Computed values

r2SCAN+rVV10 gives a freestanding Hf0.5Zr0.5O2 membrane with (110) faces and 6 cation layers, derived from the tetragonal P42/nmc polymorph (indexed on a 3.6 × 3.6 × 5.2 Å cell, Hf and Zr in alternate planes, with 2 × (O replaced by NH) on each face per 26 Å² cell) (remark: not checked against measurements; the bare film is only metastable; it may have no barrier to the lower form; only metastable) an energy change from the bare film (per O replaced by NH, taking up NH3 and giving off H2O, negative if favorable) of 0.882 eV.
r2SCAN+rVV10 gives a slab model of the orthorhombic Pca21 HfO2 (101) surface (free-standing, 8 cation layers) (polar axis c, with 2 H2O taken up on each face and 1 × (H⁺ taken off on the positive face and H⁺ added on the negative face) per 36 Å² cell) (remark: not checked against measurements; the bare film is only metastable) an energy change from the bare film (per cell, taking up H2O, negative if favorable) of -9.105 eV.
r2SCAN on r2SCAN+rVV10 geometries gives a slab model of the orthorhombic Pca21 ZrO2 (010) surface (free-standing, 6 cation layers) (polar axis c, with 1 × (O added as a peroxide) on each face per 27 Å² cell) (remark: not checked against measurements; the bare film is only metastable) an energy change from the bare film (per O added as a peroxide, taking up O2, negative if favorable) of 0.092 eV.
r2SCAN+rVV10 predicts that a free-standing (0001) film of 6 cation layers cut from wurtzite (P63mc) ZnO (2×2 cell, with 1 × (OH⁻ added on the positive face and H⁺ added on the negative face) per 36 Å² cell) (remark: not checked against measurements; unsure, as the film's gap is nearly or fully closed in r2SCAN+rVV10; includes the effect of the field from its faces' net charge; the bare film is only metastable) has an energy change from the bare film (per pair of charges put on the faces, taking up H2O, negative if favorable) of -3.634 eV.
LDA on r2SCAN+rVV10 geometries predicts that an isolated AlN(0001) slab of 6 cation planes built from the P6_3mc wurtzite phase (2×2 cell, with 2 × (NH2⁻ added on the positive face and H⁺ added on the negative face) per 33 Å² cell) (remark: not checked against measurements; unsure, as the film's gap is nearly or fully closed in r2SCAN+rVV10; includes the effect of the field from its faces' net charge; the bare film is only metastable) has an energy change from the bare film (per pair of charges put on the faces, taking up NH3, negative if favorable) of -5.221 eV.